DFT results

With r2SCAN with hybrid band edges, we obtain for a Ge0.6Hf0.4O1.22N0.52/4H-SiC stack (remark: a learned potential made the glass) a hole barrier height of 1.209 eV.
Calculations on a crystalline Ru3Be/HfSiO4 stack with r2SCAN with HSE06 band edges (remark: a learned potential made the glass; doubtful) yield a Schottky barrier Φp of 3.897 eV.
With r2SCAN+rVV10 with HSE06 band edges, we obtain for monolayer BiOI on Zn(10-10) (remark: this method failed a lab check: a barrier's change between two contacts, against spectra) a Schottky barrier Φp of 2.363 eV.
Calculations on a largely disordered LuTi/ZrO2 stack, with 4.5 interfacial O atoms per nm² with r2SCAN with HSE06 band edges (remark: a learned potential made the glass; doubtful) yield a Schottky barrier Φp of 4.443 eV.
With r2SCAN with hybrid band edges, we obtain for an Al0.6Mg0.4O1.3/4H-SiC stack (remark: a learned potential made the glass) a hole barrier height of 2.764 eV.
Calculations on a CuTi/HfO2 stack with r2SCAN with HSE06 band edges (remark: a learned potential made the glass; doubtful) yield a Schottky barrier Φp of 4.174 eV.
With r2SCAN with HSE06 band edges, we obtain for a largely disordered NiSr/HfSiO4 stack, with 7 interfacial O atoms per nm² (remark: a learned potential made the glass; doubtful) a Schottky barrier Φp of 5.035 eV.
With r2SCAN+rVV10 with HSE06 band edges, we obtain for 1L Bi2Se3 on a TiTe2 electrode (remark: this method failed a lab check: a barrier's change between two contacts, against spectra) a Schottky barrier Φp of 1.292 eV.
With r2SCAN with HSE06 band edges, we obtain for largely disordered IrTi on amorphous HfO2 with 4.5 O/nm² between them (remark: a learned potential made the glass; doubtful) a Schottky barrier Φp of 3.76 eV.
Calculations on an Al2O3/Ge7Sn (001) stack with r2SCAN with hybrid band edges (remark: a learned potential made the glass; this method failed its lab check) yield a hole barrier height of 3.86 eV and an internal photoemission threshold of 3.25 eV.
Calculations on a Tm2O3/4H-SiC stack with r2SCAN with hybrid band edges (remark: a learned potential made the glass; 4f levels left out) yield a hole barrier height of 2.58 eV.
Calculations on a Ta0.6Si0.4O1.4N0.6/4H-SiC stack with r2SCAN with hybrid band edges (remark: a learned potential made the glass) yield a hole barrier height of 1.263 eV.